We ran ωB97M-V/C-PCM//B3LYP-D4 with no outer waters and a literature proton hydration energy on the aqueous equilibrium [RuF(OH)3(H2O)2] ⇌ [RuF(OH)4(H2O)]⁻ + H⁺ (remark: the same calculation in ωB97M-V/SMD missed its lab check) and found that its −log₁₀ Ka (T = 25 °C) is 6.0.
When the loss of H⁺ from [CoCl(H₂O)₅]²⁺ to form [CoCl(OH)(H₂O)₄]⁺ in aqueous solution is calculated with PBE0-D3(BJ)/SMD//B3LYP-D4 with 12 explicit outer waters (remark: the same calculation in ωB97M-V/SMD missed its lab check; the method's mean absolute error on like measurements is 2.2 log units; a species may have a lower form), the −log₁₀ Ka (T = 25 °C) is 2.2.